Pd (palladium) [Fm-3m, no. 225], Ar at an interstitial site (Ar_i), alternative low-energy site, Ar coordinated by 6 Pd, host Pd displaced off lattice sites, 1.38 Å from the nearest ideal Pd site by RPBE on rescaled r²SCAN geometries (remark: not checked against measurements; run without spin, though r2SCAN would give the crystal moments; the small cell strains the interstitial, raising its energy) => relative energy (above r2SCAN's most stable site, which has Ar next to 13 Pd, host Pd displaced off the lattice sites; without zero-point energy) 0.26 eV
CoAl [Pm-3m], interstitial P, another low site, P next to 3 Co and 2 Al, host Co displaced off the lattice sites, 1.03 Å from the nearest ideal Co site by r2SCAN (remark: not checked against measurements; run without spin, though r2SCAN would give the crystal moments; the small cell strains the interstitial, raising its energy) => relative energy (above r2SCAN's most stable site, which has P next to 4 Co and 4 Al; without zero-point energy) 0.11 eV
WSi2 [I4/mmm], interstitial F, another low site, F next to 1 Si and 2 W, 1.04 Å from the nearest ideal Si site by RPBE on rescaled r²SCAN geometries (remark: not checked against measurements) => relative energy (above r2SCAN's most stable site, which has F next to 1 Si and 1 W; without zero-point energy) 0.00 eV
TiN (titanium nitride) [Fm-3m, no. 225], C at an interstitial site (C_i), secondary low-energy C kick-out site at N, 1-fold N coordination, off-site N relaxation, 0.44 Å from nearest ideal N site by r2SCAN (remark: not checked against measurements) => relative energy (above r2SCAN's most stable site, which has C next to 1 N, host N displaced off the lattice sites; without zero-point energy) 0.15 eV
ZrSi2 [Cmcm], interstitial P, another low site, P takes a site of Si and pushes that atom out, P next to 3 Si and 4 Zr, host Si displaced off the lattice sites, 0.36 Å from the nearest ideal Si site by PBEsol on rescaled r²SCAN geometries (remark: not checked against measurements) => relative energy (above r2SCAN's most stable site, which has P next to 3 Si and 4 Zr, host Si displaced off the lattice sites; without zero-point energy) 0.07 eV
Pt [Fm-3m], interstitial S, another low site, S next to 6 Pt, 1.97 Å from the nearest ideal Pt site by RPBE on rescaled r²SCAN geometries (remark: not checked against measurements; run without spin, though r2SCAN would give the crystal moments; the small cell strains the interstitial, raising its energy) => relative energy (above r2SCAN's most stable site, which has S next to 4 Pt; without zero-point energy) 0.08 eV
NbC [Fm-3m], interstitial Cl, another low site, Cl takes a site of C and pushes that atom out, Cl next to 6 Nb and 7 C, host C displaced off the lattice sites, 0.12 Å from the nearest ideal C site by RPBE on rescaled r²SCAN geometries (remark: not checked against measurements; the small cell strains the interstitial, raising its energy) => relative energy (above r2SCAN's most stable site, which has Cl next to 6 Nb and 6 C, host C displaced off the lattice sites; without zero-point energy) 0.24 eV
Ti2N [P42/mnm], interstitial B, another low site, B takes a site of N and pushes that atom out, B next to 6 Ti, host N displaced off the lattice sites, 0.04 Å from the nearest ideal N site by r2SCAN (remark: not checked against measurements) => relative energy (above r2SCAN's most stable site, which has B next to 6 Ti and 2 N; without zero-point energy) 0.04 eV
MoN (molybdenum mononitride) [Pnma, no. 62], Cl at an interstitial site (Cl_i), competing low-energy geometry, Cl_N plus the kicked-out N in an off-lattice position, Cl coordination: 6 Mo + 8 N, d(Cl–nearest ideal N site) = 0.10 Å by RPBE on rescaled r²SCAN geometries (remark: not checked against measurements; the small cell strains the interstitial, raising its energy) => relative energy (above r2SCAN's most stable site, which has Cl next to 6 Mo and 7 N, host N displaced off the lattice sites; without zero-point energy) 0.36 eV
Ta4N3 [I4/mmm], interstitial F, another low site, F takes a site of N and pushes that atom out, F next to 5 Ta and 4 N, host N displaced off the lattice sites, 0.66 Å from the nearest ideal N site by PBEsol on rescaled r²SCAN geometries (remark: not checked against measurements) => relative energy (above r2SCAN's most stable site, which has F next to 5 Ta and 3 N; without zero-point energy) 0.38 eV
TaN [P-62m], interstitial C, another low site, C takes a site of N and pushes that atom out, C next to 5 Ta, host N displaced off the lattice sites, 0.02 Å from the nearest ideal N site, displaced host atom 3.7 Å away by PBEsol on rescaled r²SCAN geometries (remark: not checked against measurements; the lowest interstitial has a host atom off its site, which may take a high barrier to reach) => relative energy (above r2SCAN's most stable site, which has C next to 5 Ta, host N displaced off the lattice sites; without zero-point energy) 0.04 eV